With harmonic transition-state theory on RPBE//rev-vdW-DF2, we obtain for the reaction SiH3Cl* → SiH2Cl* + H* on Si-terminated Mo3Si(110) precovered with 3.7 PF3 per nm² (1.35 nm² cell) (remark: the layer rearranges into a higher form than its reference, and a lower one may exist) a 300 °C reverse rate constant per site at unit coverages, log10(k/s⁻¹) of 9.3 and a common logarithm of the reaction probability per surface collision from the gas phase at 300 °C, layer blocking not included of -7.9.
With LDA + Kubo-Greenwood on PBEsol geometries, we obtain for randomly placed Nb atoms on Cu sites in Cu in Fm-3m (12.0 per 100 lattice sites, atoms at rest, averaged over directions) a ρ_res of 123 μΩ-cm and a specific residual resistivity of the defects ρ0/c of 10 μΩ cm per % of sites.
With r2SCAN ΔSCF on r2SCAN+rVV10 geometries, we obtain for a Si atom (in a molecule with no bond to the surface; bonded to O and 3 C) of intact adsorbed SiMe3(OMe) on Si(100)-2×1 surface saturated with H–Si–Si–OH dimers, all oriented the same way within a row (adsorbate coverage of 0.85 per nm²) (remark: its lab check passed, but had no case like this; the surface is metastable, as it has a lower form) a Si 2p3/2 BE (vs. E_vac of the adsorbate-free surface, one-point calibration to experiment) of 106.21 eV, a Si 2p3/2 CLS relative to the substrate component of 2.64 eV, a Si 2p3/2 initial-state shift vs. the substrate line of 0.51 eV and a final-state term of ΔEB(Si 2p3/2) relative to the substrate peak of 2.13 eV.
With HSE06, we obtain for Y_Hf in o-hafnium(IV) oxide in Pca21 (charge 0, spin 1/2, about C1 symmetry, nucleus: Hf with 7 O at 2.05 to 2.20 Å, 3.18 Å from the atom with the most spin) (remark: a lower, rearranged state exists; the defect's images may have set the spin's place; the electron may be partly the host's own; the isotropic part lacks core polarization) an isotropic hyperfine coupling constant of ¹⁷⁷Hf of -7.22 MHz and a ¹⁷⁷Hf anisotropic hyperfine parameter b (A∥ = a + 2b) of -0.25 MHz.
With DD-r2SCAN, we obtain for Ge on Si's site next to P on Si's site in β-Si3N4 in P63/m (net spin 0 μB at charge +1 and 1 μB at charge 0) (remark: one charge is never the lowest (negative U); such values missed their lab check) an emission FWHM at 0 K for hole capture in charge state 0 of 0.70 eV.
With HISS + transition-state theory with a kT/h prefactor, we obtain for an O vacancy near the a-HfO2/monolayer-MoS2 interface (2.1 Å into the amorphous HfO2 from interface 1, total charge +2, reaction: H in the O vacancy + H on a nearby anion → the vacancy + H2) (remark: one path at one site in one model; not checked against measurements) a log10 kf (kf in s⁻¹, ZPE-corrected) at 125 °C of 5.0, a log10 kf (kf in s⁻¹, ZPE-corrected) at 400 °C of 8.5, a zero-point-corrected log10 of the reverse reaction rate in s⁻¹ at 125 °C of 9.8 and a zero-point-corrected log10 of the reverse reaction rate in s⁻¹ at 400 °C of 11.3.
With PBEsol on rescaled r2SCAN geometries, we obtain for one additional F atom incorporated in an amorphous Ru80P20 matrix (single supercell, highest saddle of the minimax percolating path, d(Ru) = 2.00, 2.12 Å, d(P) = 2.16 Å, ZPE-uncorrected) (remark: not checked against measurements; a most stable site has a host atom moved to another place, and a lower one may have been missed; for H in metallic glasses such barriers are mostly above the measured ones; a learned potential made the glass) an energy barrier to diffusion E_diff of 1.95 eV.
With r2SCAN+rVV10, we obtain for In/wurtzite ZnO(10-10) (single adatom, bare surface) (prior to any reaction with the substrate) (remark: this method missed its lab check) an energy gain on adsorption of an isolated atom, E(slab) + E(free atom) − E(adatom/slab) of 2.34 eV.
Calculations on P-4m2 InAlP2 with 3.4×10²⁰ Sn atoms/cm³ occupying 3.12% of the In positions (ordered alloy, neutral dopants in a periodic supercell, undoped r2SCAN lattice parameters, without SOC) with TASK on r2SCAN geometries (remark: not checked against measurements; its carriers are neither clearly free nor bound) yield an Ec(0.21 of Γ→Z) − E_CBM in the undoped host of 0.109 eV, an energy of the R conduction valley above the CBM, undoped host of 0.103 eV and a doping-induced change in the separation of the R conduction valley from the CB minimum of 0.078 eV.
With optB88-vdW//rev-vdW-DF2, we obtain for the reaction Rh(C2H4)2(Cp)* → Rh(C2H4)2* + (Cp)* on Rh(111) precovered with 5.1 O per nm² (A = 1.57 nm²) (remark: the same calculation in rev-vdW-DF2 missed its lab check on clean surfaces' barriers; any barrier to entering the layer is left out; only an estimate, as no saddle converged) a transition-state energy relative to the gas-phase reactant of -0.46 eV.
Calculations on the band of the Si-O stretch of OH bonded to Hf and Si (one mode per cell) at the reacting site after the step O-H* + HfI4 → O-HfI3* + HI on (101) surface of α-cristobalite SiO2 with 4.9 Q³ silanols/nm² (simulation cell of 1.6 nm²) with HSE06-D3(BJ) (remark: the product may have lower forms) yield an average length of the stretching bonds of 1.677 Å.
Calculations on the bimolecular gas-phase insertion step GeH2 + MoO2Cl2 → MoO2(GeH2Cl)Cl with ωB97X-D3(BJ) yield a bond length r(Mo–Cl) (reactant 1, reacting bond) of 2.24 Å, a Mayer bond order of the first reactant's reacting molybdenum–chlorine bond of 1.00 and a q(Mo) (Hirshfeld, reactant 1) of 0.89 e.
Calculations on a Cl atom (in Cl2HSi; bonded to Si; one of 2 alike) of reacted SiHCl3 (split into Cl2HSi (on As) and Cl (on Ga)) on clean (110) surface of GaAs (adsorbate coverage of 0.74 per nm²) with HSE06 ΔSCF on r2SCAN+rVV10 geometries (remark: its lab check passed, but had no case like this; other products may be lower) yield a Cl 2p3/2 BE (vs. E_vac of the adsorbate-free surface, one-point calibration to experiment) of 204.86 eV.
With optB88-vdW//rev-vdW-DF2, we obtain for the elementary step Al(CH3)3* → Al(CH3)2* + CH3* on CoAl(110) (Al/Co termination) precovered with 3.3 CH2CHCH2 per nm² (A = 0.91 nm²) (remark: the same calculation in rev-vdW-DF2 missed its lab check on clean surfaces' barriers; only an estimate, as no saddle converged; DFT didn't follow the whole path) an ETS − EIS, with the adsorbed reactant as initial state of 0.52 eV, an activation energy of the reverse reaction from the separately adsorbed products of 1.45 eV and a transition-state energy relative to the gas-phase reactant of -0.38 eV.
With RPBE//rev-vdW-DF2, we obtain for C2H2 on the (101) face of Al/Cu-terminated θ-CuAl2 (remark: the same calculation in rev-vdW-DF2 missed its lab check on binding energies) an adsorption Gibbs free energy ΔG_ads(T, p) at T = 200 °C and p = 10 Pa, harmonic approximation of -0.19 eV, an adsorption Gibbs free energy ΔG_ads(T, p) at T = 300 °C and p = 10 Pa, harmonic approximation of 0.07 eV and an adsorption Gibbs free energy ΔG_ads(T, p) at T = 400 °C and p = 10 Pa, harmonic approximation of 0.32 eV.
Calculations on an O atom (bonded to 2 In and 1 Zn; 2.89 Å from the defect) at an O vacancy with one H 2.7 Å away (charge -1; as H on metal; the missing O was bonded to 1 In, 1 Ga and 1 Zn; the metals nearest to the vacant site are Ga at 1.6 Å, Zn at 1.7 Å, In at 2.3 Å, Zn at 3.2 Å and Zn at 3.7 Å) in In-Ga-Zn oxide (amorphous, 5:1:6 metal atomic ratio) with r2SCAN (remark: such values missed their lab check; a learned potential made the glass; it may ionize in a larger cell; metals trap two of the electrons, and in HSE06 such forms are almost never as stable as charge +1) yield a nuclear quadrupole coupling constant C_Q of ¹⁷O of 4.88 MHz and a quadrupolar asymmetry parameter ηQ of 0.48.
Calculations on interstitial S in TaN in P-6m2 (most stable site, S takes a site of N and pushes that atom out, S next to 6 Ta and 4 N, host N displaced off the lattice sites, S taken from S2 gas) with r2SCAN (remark: not checked against measurements; the small cell strains the interstitial, raising its energy) yield an energy of solution ΔE_sol (ZPE not included) of 6.15 eV and a heat of solution with zero-point correction of 6.22 eV.
Calculations on the reaction Hf(acac)* + 3 F* → Hf vacancy + HfF3(acac)(g) at a top Hf atom (originally bonded to 6 F) on amorphous HfOF2 (1.39 nm² cell) with ωB97M-V//r2SCAN+rVV10 (remark: not checked against measurements; one site of one small amorphous model) yield an energy cost of releasing the etch product from the surface into the gas phase of 3.42 eV.
Calculations on Cl loss from AlCl3* to give AlCl2* and Cl* on the Al-terminated (110) facet of Al3Ta already carrying 15.1 F adatoms per nm² (A = 1.4 nm²) with r2SCAN+rVV10//rev-vdW-DF2 (remark: the same calculation in rev-vdW-DF2 missed its lab check on clean surfaces' barriers; the surface itself rearranges; counts from the reactant's rearranged layer; the search may have missed a lower arrangement of the layer; may include a further rebuilding of the surface; any barrier to entering the layer is left out) yield a transition-state energy relative to the gas-phase reactant of -1.43 eV.
With HSE06 on r2SCAN geometries, we obtain for a Zn atom (bonded to 4 O; 3.68 Å from the defect) at an O vacancy (charge +2; the missing O was bonded to 2 In and 1 Zn; nearest metals In at 2.4 Å, In at 2.4 Å, Zn at 2.7 Å, Zn at 3.0 Å and Zn at 3.4 Å) in a-InZnO (In:Zn = 1:3) (remark: such values missed their lab check; a learned potential made the glass) a zinc-67 quadrupolar coupling C_Q of -16.5 MHz.
Calculations on the surface reaction CHNCH_ads → CHNC_ads + H_ads on single-crystal Pt(111) with harmonic transition-state theory on r2SCAN+rVV10//rev-vdW-DF2 (remark: the same calculation in rev-vdW-DF2 missed its lab check on barriers) yield a log10 of the forward rate coefficient in s⁻¹ at 200 °C of 5.7, a log10 of the forward rate coefficient in s⁻¹ at 300 °C of 7.1, a log10 of the forward rate coefficient in s⁻¹ at 400 °C of 8.0 and a 300 °C reverse rate constant per site at unit coverages, log10(k/s⁻¹) of 6.4.
With PBEsol ΔSCF on r2SCAN+rVV10 geometries, we obtain for a C atom (in C2H6In; bonded to 3 H and In; C-In 2.18 Å) of the adsorbed product of the step O-H* + InMe3 → O-InMe2* + CH4 on hydroxylated bixbyite Y2O3(111) surface with 3.1 bridging OH groups per nm² (adsorbate coverage of 0.52 per nm²) (remark: its lab check passed, but had no case like this; the product may have lower forms) a C 1s BE (vs. E_vac of the adsorbate-free surface, one-point calibration to experiment) of 288.29 eV.
Calculations on a Zn atom (bonded to 4 O; 3.52 Å from the defect) at an O vacancy (charge +2; the missing O was bonded to 2 Ga and 1 Zn; nearest metals Zn at 2.2 Å, Ga at 2.7 Å, Ga at 3.3 Å, Ga at 3.5 Å and Zn at 3.5 Å) in a-GaZnO (Ga:Zn = 2:1) with LAK on r2SCAN geometries (remark: such values missed their lab check; a learned potential made the glass) yield a zinc-67 quadrupolar coupling C_Q of -10.7 MHz.
With ωB97M-V//ωB97X-D3(BJ), we obtain for the gas-phase dissociation Co(MeCp)(chd) → Co(MeCp) + chd (chd: 1,3-cyclohexadiene) (remark: not checked against measurements) a bond dissociation energy (BDE) at 0 K of 2.34 eV.
With B3LYP-D4/C-PCM, we obtain for the transition state in the aqueous cleavage of the Ge-H bond of Ge(GeH3)3-H (a cluster model of germanium) by acid hydrolysis with H3O⁺ (3 further explicit waters, etchant at 1 mol/L, direct path with no adduct; at this point: Ge-O forms, Ge-H breaks and 2 H transfers) a r(Ge–H_leaving) of 1.807 Å, an unsigned wavenumber of the imaginary mode of 701 cm-1, a length of the forming Ge–O bond of 2.497 Å and an attack angle relative to the bond to the leaving group of 176 degrees.
Calculations on the 11 O atoms (those within 4 Å of the defect) at an O vacancy (charge +2; the missing O was bonded to 4 In; nearest metals In at 2.2 Å, In at 2.4 Å, In at 2.6 Å, Ga at 2.7 Å and In at 2.8 Å) in In-Ga-Zn oxide (amorphous, 2:3:1 metal atomic ratio) with r2SCAN (remark: not checked against measurements; a learned potential made the glass; without the cell's charged background, about 0.2 eV higher per unit of positive charge) yield an average initial-state O 1s BE shift vs. the same atoms in the defect-free cell of 0.30 eV.
With HSE06, we obtain for Na_Zn–Al_Zn in sphalerite (zinc monosulfide) (minimum-energy configuration at every charge state) (remark: not checked against measurements) a P_min (q = 0), lowest principal value of the elastic dipole tensor Pij (P > 0 for expansion) of 5.1 eV, a second-largest principal component of the elastic dipole tensor for charge state 0 (positive if the defect expands the lattice) of 5.3 eV and a maximum eigenvalue of the elastic dipole tensor Pij for q = 0 (positive = expansive) of 6.4 eV.
Calculations on a Zn atom (with a share of the trapped electrons; neighbours O at 1.95 and 2.04 Å; H at 1.68 Å; nearest metal In at 2.57 Å; 1.68 Å from the defect) at an O vacancy holding one H (charge -1; as H on metal; the missing O was bonded to 2 In and 2 Zn; nearest metals Zn at 1.7 Å, Zn at 1.9 Å, In at 2.4 Å, Zn at 2.5 Å and Ga at 3.2 Å) in In-Ga-Zn oxide (amorphous, 3:1:1 metal atomic ratio) with HSE06 ΔSCF on r2SCAN geometries (remark: not checked against measurements; a learned potential made the glass; it may ionize in a larger cell; metals trap two of the electrons, and in HSE06 such forms are almost never as stable as charge +1; includes a lasting rearrangement of the glass; without the cell's charged background, about 0.2 eV higher per unit of positive charge) yield a Zn 2p core-level binding energy shift relative to the Zn average in the defect-free film of 0.09 eV.
With r2SCAN, we obtain for an O atom (neighbours Zn at 1.91 Å (which has 4 O), Zn at 1.94 Å (4 O), In at 2.14 Å (5 O), In at 2.37 Å (4 O); 3.3 Å from the defect) at an O vacancy holding one H (charge -1; as H on metal; the missing O was bonded to 3 In and 1 Zn; nearest metals In at 2.1 Å, Zn at 2.3 Å, In at 2.4 Å, In at 2.4 Å and In at 3.1 Å) in In-Ga-Zn oxide (amorphous, 1:3:6 metal atomic ratio) (remark: not checked against measurements; a learned potential made the glass; it may ionize in a larger cell; metals trap two of the electrons, and in HSE06 such forms are almost never as stable as charge +1; without the cell's charged background, about 0.2 eV higher per unit of positive charge; with the core hole its sign may differ) an initial-state chemical shift of the O 1s binding energy from its mean in the defect-free film of -0.36 eV and an O 1s binding energy shift without final-state effects, relative to the same atom in the absence of the defect of -0.79 eV.
With DD-PBE0 on HSE06 geometries, we obtain for H_i–Y_Zr in tetragonal ZrSiO4 (zirconium(IV) silicate) in I41/amd (charge -1, spin 1/2, about C1 symmetry, nucleus: Si with 4 O at 1.59 to 1.68 Å, 3.9 Å from the atom with the most spin) (remark: this charge is never the stable one) a spin-up minus spin-down electron count in the atom's Voronoi cell of 0.002 electrons.
Calculations on O interstitial near the amorphous HfO2/amorphous InGa3Zn2O8 interface (0.3 Å into the amorphous InGa3Zn2O8 from interface 1, bonded to 1 O + 2 Zn at charge +1, bonded to 2 Hf + 2 Zn at charge -2, Fermi level at the VBM of amorphous InGa3Zn2O8, against O2 molecules) with r2SCAN (remark: one site in one model; not converged with the cell's size; not checked against measurements) yield a defect formation energy in charge state +1 of -0.36 eV.
With optB88-vdW//rev-vdW-DF2, we obtain for Hf(MeCp) adsorbed on Hf/N-terminated HfN(100) (remark: the same calculation in rev-vdW-DF2 missed its lab check) a formation energy E_f with respect to solid hafnium and gaseous CH4 and H2 of 5.48 eV.